Compound	System	Method	Remark	Result
reaction GeCl(OH)₂⁺(g) → Ge(OH)₂⁺(g) + Cl(g)	-	ωB97M-V//ωB97X-D3(BJ)	not checked against measurements	ΔE_diss(0 K) 3.52 eV
free-standing HfO₂ slab (parent phase: monoclinic P21/c, orientation: (110), cation layers: 8)	under -3% biaxial strain, clean surfaces	r²SCAN+rVV10	not checked against measurements; the k-mesh can miss a band edge	two-surface average ionization energy (IE) 5.92 eV; electron affinity averaged over both surfaces 1.71 eV; computed band gap (counting any surface states) 4.21 eV
Co substituting for Ni at the Σ5 (310)[001] symmetric tilt grain boundary in CsCl-type NiAl	3.86 solute atoms per nm²	r2SCAN meta-GGA	the solute's site lies off the boundary plane	nearest-neighbour Co–Al spacing (minimum) 2.39 Å; nearest-neighbour Co–Ni spacing (minimum) 2.80 Å; d_min(Co-Co) 2.86 Å; normal expansion relative to the clean grain boundary -0.02 Å
short-circuited Mo(110)/Hf₀.₅Zr₀.₅O₂(001)/Mo(110) capacitor with a polar Pca2_1 film	8 cation planes thick, ordered alloy, bcc Mo strained to fit the film, abrupt single-domain model, polarization counted from cubic fluorite, polarized from bottom to top, with one O vacancy between cation planes 7 and 8 from the bottom, on a site that is fourfold in the bulk, one per 79 Å², neutral cell, planes counted from the interface that the polarization points away from	r²SCAN+rVV10	not checked against measurements	N(E_F) in cation plane 1 0.096 per eV per cation; N(E_F) in cation plane 2 0.0057 per eV per cation; N(E_F) in cation plane 3 0.00031 per eV per cation; N(E_F) in cation plane 4 2.8e-05 per eV per cation; N(E_F) in cation plane 5 8.9e-05 per eV per cation; N(E_F) in cation plane 6 0.0011 per eV per cation